According to DD-PBE0 on HSE06 geometries, the F_O-Zr_Hf complex in polar orthorhombic HfO2 in Pca21 (charge 0, spin 1/2, on the O site with 3 Hf at a mean 2.10 Å, about C1 symmetry, nucleus: Hf with 7 O at 2.06 to 2.25 Å, 3.22 Å from the atom with the most spin) (remark: hardly checked against measurements for such a metal; the electron may be partly the host's own; the isotropic part lacks core polarization) has an isotropic hyperfine coupling constant of ¹⁷⁷Hf of -9.57 MHz and a ¹⁷⁷Hf anisotropic hyperfine parameter b (A∥ = a + 2b) of 3.51 MHz.